Simulation summary

formula; symmetry; method; result
FrSbO3; #148; r2SCAN + spin-orbit coupling; "magnitude of the valence-band spin splitting 0.00 meV; valence-band spin-splitting coefficient α 0.00 eV Å; conduction-band spin splitting 0.00 meV; conduction-band spin-splitting coefficient α 0.00 eV Å"
MgNi4Si6; #121; r²SCAN; "abs(C_Q) for Ni 8.32 MHz; maximum nickel nuclear quadrupole resonance (NQR) frequency 4.38 MHz"
NiPdZn4; C2/m; r²SCAN; "R at λ = 450 nm 53 %; R at λ = 550 nm 57 %; R at λ = 633 nm 62 %; R at λ = 650 nm 63 %"
La4IrSe2S; #10; r2SCAN+rVV10; mean atomic volume 27.5 A^3/atom
LiPuI4; #10; HSE06; calculated VBM–CBM gap 2.72 eV
CsRbAgCl4; #63; r2SCAN+rVV10; "position of the reflectivity dip 400 nm; reflectance at the dip 2 %"
Y2Ga2Al; Immm; r²SCAN; "intraband plasma frequency 4.38 eV; r.m.s. Fermi speed 5.14 ×10⁵ m/s; bulk resistivity × electron mean free path 14.6 ×10⁻¹⁶ Ω m²; lowest free-carrier plasma energy 2.83 eV; highest plasma frequency ω_p in any direction 5.10 eV; product of resistivity and electron mean free path along the most favourable axis 11.1 ×10⁻¹⁶ Ω m²"
Ag2HgSiTe4; #121; r2SCAN+rVV10; mean atomic volume 31.0 A^3/atom
WMoRh2; Pmm2; r²SCAN; "ħω_p (intraband, unscreened) 6.74 eV; minimum unscreened ħω_p over polarizations 6.21 eV; energy of the lowest-lying plasmon 10.58 eV; opaque-surface solar absorptance α_sol 36 %; daylight transmittance of a 10 nm film 13 %; hyperbolic window width 0.00 eV"
HoRh2Ge2; #139; r²SCAN; "real dielectric function ε_1(633 nm) -0.61; imaginary permittivity ε″ at 633 nm 16"
SrPd2Pt; #166; r²SCAN; "interband contribution to ε_2 at 3 eV 10; interband contribution to ε_2 at 5 eV 5.1"
CrAl3; #12; HSE06; calculated VBM–CBM gap 0.00 eV
LaMg3Cu8; #160; r²SCAN; "CIELAB lightness L* 84; a* 0.00; b* value 12; C* (CIELAB color) 12"
PN2H; #13; r²SCAN; "G 64.8 GPa; Young's modulus 143 GPa; Poisson's ratio 0.11; mass per unit volume 2.67 g/cc; B 59.4 GPa; A_U 1.0"
ZrNiRh2; #123; r²SCAN; average imaginary part of the interband relative permittivity (800–2500 nm) 32
RbPd2O3; #166; r²SCAN; "Rb 4p orbital occupancy per atom 5.9; normalized first moment of the occupied Rb 4p projected density of states about the VBM -11.29 eV; Pd 4d orbital occupancy per atom 8.4; normalized first moment of the occupied Pd 4d projected density of states about the VBM -3.07 eV; O 2p orbital occupancy per atom 4.9; normalized first moment of the occupied O 2p projected density of states about the VBM -4.49 eV"